| compound | case | functional | remark | result |
|---|---|---|---|---|
| amorphous In-Ga-Zn oxide (In:Ga:Zn = 2:1:1) | In atom (neighbours O at 2.03, 2.12, 2.15, 2.16 and 2.47 Å; nearest metal Ga at 3.10 Å; 2.49 Å from the defect) at an O vacancy (charge +1; the missing O was bonded to 3 In and 1 Zn; nearest metals In at 1.4 Å, In at 2.5 Å, In at 2.6 Å, Zn at 2.6 Å and Zn at 3.6 Å) | LAK on r²SCAN geometries | a learned potential made the glass; it may ionize in a larger cell; this form is never the stable one in HSE06 | integrated s spin density within the atom's PAW sphere 0.014 electrons; np↑ − np↓ within the atomic PAW sphere 0.003 electrons; local d spin magnetization in the PAW sphere 0.002 electrons |
| amorphous In-Zn oxide (In:Zn = 2:1) | H atom (neighbours In at 1.81 Å (which has 4 O), In at 2.02 Å (3 O); nearest O at 2.45 and 2.69 Å) at an O vacancy holding one H (charge 0; as H on metal; the missing O was bonded to 3 In; nearest metals In at 1.7 Å, Zn at 2.4 Å, In at 2.5 Å, Zn at 2.5 Å and Zn at 3.2 Å) | HSE06 on r²SCAN geometries | a learned potential made the glass; the structure isn't a minimum in HSE06; it may ionize in a larger cell; this form is never the stable one in HSE06 | integrated s spin density within the atom's PAW sphere 0.046 electrons |
| amorphous phase of In-Ga-Zn-O with 4:2:3 cation stoichiometry | O atom (neighbours Ga at 1.89 Å (which has 4 O), In at 2.08 Å (5 O), In at 2.21 Å (6 O); H at 1.86 Å; 1.86 Å from the defect) at interstitial H (charge 0; as H on metal; nearest metals In at 2.0 Å, In at 2.2 Å, Ga at 2.3 Å, In at 2.5 Å and In at 3.3 Å) | r²SCAN | a learned potential made the glass; this form is never the stable one in HSE06 | integrated s spin density within the atom's PAW sphere 0.009 electrons; np↑ − np↓ within the atomic PAW sphere 0.173 electrons |
| amorphous In-Ga-Zn oxide (In:Ga:Zn = 1:2:1) | In atom (neighbours O at 2.09, 2.11, 2.15, 2.17 and 2.34 Å; nearest metal Ga at 3.04 Å; 4.82 Å from the defect) at an O vacancy (charge +1; the missing O was bonded to 1 In, 1 Ga and 1 Zn; nearest metals Ga at 2.0 Å, Zn at 2.0 Å, In at 2.9 Å, Ga at 3.1 Å and Ga at 3.2 Å) | r²SCAN | a learned potential made the glass; this form is never the stable one in HSE06 | integrated s spin density within the atom's PAW sphere 0.004 electrons; np↑ − np↓ within the atomic PAW sphere 0.000 electrons; local d spin magnetization in the PAW sphere 0.000 electrons |
| amorphous gallium-zinc oxide (2:1 Ga:Zn) | Zn atom (neighbours O at 1.86, 1.86 and 1.92 Å; H at 1.68 Å; nearest metal Zn at 3.08 Å; 1.68 Å from the defect) at interstitial H (charge 0; as H on metal; nearest metals Zn at 1.7 Å, Zn at 2.8 Å, Ga at 3.2 Å, Ga at 3.3 Å and Ga at 3.4 Å) | LAK on r²SCAN geometries | a learned potential made the glass; this form is never the stable one in HSE06 | integrated s spin density within the atom's PAW sphere -0.019 electrons; np↑ − np↓ within the atomic PAW sphere 0.029 electrons; local d spin magnetization in the PAW sphere 0.099 electrons |
| amorphous gallium-zinc oxide (1:2 Ga:Zn) | Zn atom (neighbours O at 1.96, 1.96, 2.02 and 2.06 Å; nearest metal Zn at 2.79 Å; 4.03 Å from the defect) at an O vacancy (charge +1; the missing O was bonded to 2 Ga and 1 Zn; nearest metals Zn at 1.8 Å, Ga at 1.9 Å, Ga at 2.3 Å, Zn at 2.8 Å and Ga at 3.4 Å) | HSE06 on r²SCAN geometries | a learned potential made the glass; it may ionize in a larger cell; this form is never the stable one in HSE06 | integrated s spin density within the atom's PAW sphere 0.005 electrons; np↑ − np↓ within the atomic PAW sphere 0.002 electrons; local d spin magnetization in the PAW sphere 0.002 electrons |
| amorphous In-Ga oxide (In:Ga = 1:2) | O atom (neighbours Ga at 1.92 Å (which has 5 O), In at 2.12 Å (6 O), In at 2.12 Å (4 O); 4.43 Å from the defect) at an O vacancy holding one H (charge 0; as H on metal; the missing O was bonded to 1 In and 2 Ga; nearest metals Ga at 1.6 Å, Ga at 1.7 Å, In at 2.9 Å, Ga at 3.1 Å and Ga at 3.2 Å) | LAK on r²SCAN geometries | a learned potential made the glass; this form is never the stable one in HSE06 | integrated s spin density within the atom's PAW sphere 0.006 electrons; np↑ − np↓ within the atomic PAW sphere 0.058 electrons |
| amorphous In-Ga-Zn oxide (In:Ga:Zn = 5:1:6) | O atom (neighbours Ga at 1.87 Å (which has 3 O), Zn at 2.00 Å (4 O), In at 2.22 Å (6 O); 2.89 Å from the defect) at an O vacancy (charge +1; the missing O was bonded to 1 In, 1 Ga and 1 Zn; nearest metals Ga at 1.8 Å, Zn at 2.1 Å, In at 2.4 Å, Zn at 3.3 Å and Zn at 3.8 Å) | r²SCAN | a learned potential made the glass; it may ionize in a larger cell; this form is never the stable one in HSE06 | integrated s spin density within the atom's PAW sphere 0.007 electrons; np↑ − np↓ within the atomic PAW sphere 0.051 electrons |
| amorphous In-Ga-Zn oxide (In:Ga:Zn = 1:3:2) | O atom (neighbours Ga at 1.84 Å (which has 3 O), Ga at 1.92 Å (5 O), Zn at 2.12 Å (4 O), In at 2.58 Å (6 O); 3.24 Å from the defect) at an O vacancy (charge +1; the missing O was bonded to 2 Ga and 1 Zn; nearest metals Ga at 1.9 Å, Ga at 1.9 Å, Zn at 2.8 Å, Ga at 3.2 Å and Ga at 3.3 Å) | r²SCAN | a learned potential made the glass; this form is never the stable one in HSE06 | integrated s spin density within the atom's PAW sphere 0.003 electrons; np↑ − np↓ within the atomic PAW sphere 0.084 electrons |
| amorphous Ga2O3 (a-Ga2O3) | H atom (neighbours Ga at 1.69 Å (which has 4 O), Ga at 1.72 Å (3 O); nearest O at 2.54 and 2.59 Å) at an O vacancy holding one H (charge 0; as H on metal; the missing O was bonded to 3 Ga; nearest metals Ga at 1.6 Å, Ga at 2.0 Å, Ga at 2.1 Å, Ga at 3.3 Å and Ga at 3.4 Å) | LAK on r²SCAN geometries | a learned potential made the glass; this form is never the stable one in HSE06 | integrated s spin density within the atom's PAW sphere 0.024 electrons |
| a-InGaZnO4 (low density, 5.24 g/cc) | O atom (neighbours In at 2.10 Å (which has 4 O), In at 2.12 Å (5 O), In at 2.16 Å (5 O); 2.36 Å from the defect) at interstitial H (charge 0; as H on metal; nearest metals In at 2.3 Å, Ga at 3.1 Å, In at 3.1 Å, Zn at 3.2 Å and In at 3.2 Å) | LAK on r²SCAN geometries | a learned potential made the glass; this form is never the stable one in HSE06 | integrated s spin density within the atom's PAW sphere 0.004 electrons; np↑ − np↓ within the atomic PAW sphere 0.072 electrons |
| amorphous Ga-Zn oxide (Ga:Zn = 1:5) | O atom (neighbours Ga at 1.85 Å (which has 3 O), Ga at 1.88 Å (4 O), Zn at 1.93 Å (4 O); 3.45 Å from the defect) at an O vacancy (charge +1; the missing O was bonded to 1 Ga and 2 Zn; nearest metals Ga at 1.8 Å, Zn at 2.0 Å, Zn at 2.7 Å, Zn at 2.8 Å and Zn at 2.8 Å) | HSE06 on r²SCAN geometries | a learned potential made the glass; this form is never the stable one in HSE06 | integrated s spin density within the atom's PAW sphere 0.005 electrons; np↑ − np↓ within the atomic PAW sphere 0.044 electrons |
| amorphous phase of In-Ga-Zn-O with 3:2:1 cation stoichiometry | H atom (neighbours Ga at 1.91 Å (which has 4 O), In at 2.43 Å (4 O); nearest O at 2.13 and 2.41 Å) with the most spin in its sphere at interstitial H (charge 0; as H on metal; nearest metals Ga at 1.9 Å, In at 2.4 Å, In at 2.5 Å, In at 2.6 Å and Ga at 2.9 Å) | HSE06 on r²SCAN geometries | a learned potential made the glass; this form is never the stable one in HSE06 | integrated s spin density within the atom's PAW sphere 0.281 electrons |
| amorphous gallium-zinc oxide (1:1 Ga:Zn) | Zn atom (neighbours O at 1.94, 2.02, 2.03 and 2.11 Å; H at 1.89 Å; nearest metal Zn at 2.80 Å; 1.89 Å from the defect) at interstitial H (charge 0; as H on metal; nearest metals Zn at 1.8 Å, Zn at 1.9 Å, Ga at 2.5 Å, Ga at 3.2 Å and Zn at 3.5 Å) | HSE06 on r²SCAN geometries | a learned potential made the glass; the structure isn't a minimum in HSE06; this form is never the stable one in HSE06 | integrated s spin density within the atom's PAW sphere -0.007 electrons; np↑ − np↓ within the atomic PAW sphere 0.001 electrons; local d spin magnetization in the PAW sphere 0.033 electrons |
| amorphous phase of In-Ga-Zn-O with 2:1:3 cation stoichiometry | In atom (neighbours O at 2.11, 2.13, 2.16, 2.19 and 2.19 Å; nearest metal Zn at 2.93 Å; 2.36 Å from the defect) at an O vacancy (charge +1; the missing O was bonded to 2 In and 2 Zn; nearest metals In at 1.9 Å, Zn at 2.1 Å, In at 2.4 Å, Zn at 2.5 Å and Zn at 3.5 Å) | LAK on r²SCAN geometries | a learned potential made the glass; this form is never the stable one in HSE06 | integrated s spin density within the atom's PAW sphere 0.001 electrons; np↑ − np↓ within the atomic PAW sphere 0.002 electrons; local d spin magnetization in the PAW sphere 0.003 electrons |
| amorphous In-Ga-Zn oxide (In:Ga:Zn = 2:3:1) | H atom (neighbours Ga at 1.63 Å (which has 3 O), In at 2.07 Å (4 O); nearest O at 2.61 and 2.69 Å) at an O vacancy holding one H (charge 0; as H on metal; the missing O was bonded to 1 In and 2 Ga; nearest metals Ga at 1.9 Å, In at 1.9 Å, Ga at 2.1 Å, Ga at 3.1 Å and Ga at 3.6 Å) | r²SCAN | a learned potential made the glass; this form is never the stable one in HSE06 | integrated s spin density within the atom's PAW sphere 0.024 electrons |